First-principles data

Q: What does optPBE-vdW give for Mg4La4BiSb3O2 (space group Amm2)?
A: The mean density of states in a window of roughly ±0.4 eV centred on EF is 0.486 states/eV per atom.

Q: What does optB88-vdW give for Hf3Zr3PtSb2 (space group P-62m) (ε_biax = +2% in the (0001) plane)?
A: The calculated band gap Eg is 0.00 eV.

Task: estimate the DFT (r2SCAN) result for Ta (space group Im-3m).
Answer: mean density of states in a window of roughly ±0.2 eV centred on EF 1.278 states/eV per atom, average Fermi velocity 6.135 10⁵ m/s and total-energy difference E − E_Cccm -94.30 meV/atom

Task: estimate the hybrid DFT (HSE06) result for K3NaAg2SbBi (space group Pm) (Pm order with 52% unlike pairs).
Answer: volume per atom 33.8 Å³/atom